DFT results

At the r2SCAN+rVV10 level, PtTe(0001) on a CoAl(111) substrate, fit 3 shows a work of separation of 2.06 J/m², a shortest distance across of 2.35 Å and a contact potential of 0.294 eV.
According to r2SCAN+rVV10 with HSE06 band edges, P2/c InNbO4(010) on P63mc ZnO(10-10) has a valence offset (film less substrate) of -1.02 eV and a conduction offset (film less substrate) of 1.32 eV.
According to r2SCAN+rVV10, R-3 MgTiO3(01-12) on I-42d CuBSe2(101), fit 2 has a work of separation of 0.801 J/m², a shortest distance across of 1.38 Å and an interface dipole of -1.23 eV.
At the r2SCAN with HSE06 band edges level, the BAs(110)–Bi interface (remark: this method failed a lab check: a barrier's change between two contacts on one III–V crystal; this method failed a lab check: a barrier's change between two nitrides or other such compounds on Si or Ge) shows an electron barrier of 1.43 eV and a hole barrier of 0.336 eV.